Computed values

Ca₂Rh₃As in R3̄m by HSE -> calculated band gap 0.00 eV
TiMoS2Te2 in P-6m2 by PBEsol+DMFT -> largest lasting moment of a d shell in the paramagnet 0.170 μB, largest instantaneous moment of a d shell 1.773 μB
Rb₃CuI₂ in Immm, +0.5% biaxial strain in the (001) plane by SG4 -> energy relative to the unstrained cell 0.093 meV/atom, mean in-plane stress, positive in tension 0.076 GPa
TaRhCoCu in F4̄3m by PET-OMat-S (machine-learned potential) (remark: without LO-TO splitting) -> highest zone-center phonon frequency 217 cm⁻¹
Zr₂MoRu in Fm3̄m by HSE -> density of states within about 0.2 eV of the Fermi level 0.905 states/eV per atom, mean Fermi velocity 4.941 10⁵ m/s
zincblende aluminum arsenide, -1% biaxial strain in the (111) plane by TASK -> calculated smallest direct gap 3.808 eV [experiment: unstrained AlAs (zincblende, F-43m): smallest direct gap 3.14 eV (300 K, transmission)]
TiRhNiCu in Pmmm by GGA-PBEsol -> bulk modulus 213 GPa
CaLaIn₄ in Imm2, -3% uniaxial strain along [100], other dimensions held by r²SCAN (remark: without LO-TO splitting) -> highest zone-center phonon frequency 166 cm⁻¹